| Compound | System | Method | Remark | Result |
|---|---|---|---|---|
| SiOCH model surface of methylated a-SiO2 (2.8 Si-CH3/nm², 1.4 OH/nm²) | reaction C-H* + RuO4 → C-(RuO4·H)* at a full inhibitor layer of HCOOH (bound by HCOOH + OH* → CHO2* + H2O; 1.4 per nm²), simulation cell cross-section 1.45 nm² | rev-vdW-DF2//r2SCAN+rVV10 | not checked against measurements; one patch of a glass that a learned potential made; the slab may have a lower form | TS energy relative to separated reactants 0.88 eV; reaction barrier from the adsorbed state 1.27 eV; change in transition-state energy on inhibition, inhibited minus uninhibited, most favourable site on each surface 0.05 eV; ΔEr for forming the adsorbed products from the non-interacting reactants -0.93 eV |
| amorphous Al2O3 with 7.2 OH/nm² | reaction [C2H5O]* + Mo(NtBu)2(NMe2)2 → NMe2* + [C2H5O]Mo(NtBu)2(NMe2) (Mo(NtBu)2(NMe2)2 = bis(tert-butylimido)bis(dimethylamido)molybdenum) at a full inhibitor layer of ethanol (bound by EtOH + OH* → C2H5O* + H2O; 5.4 per nm²), less one molecule per cell,, simulation cell cross-section 1.11 nm² | ωB97M-V//r2SCAN+rVV10 | not checked against measurements; from a constrained structure, not a true saddle; one patch of a glass that a learned potential made; the constraint may raise the top; the slab has a lower form | TS energy relative to separated reactants 0.60 eV |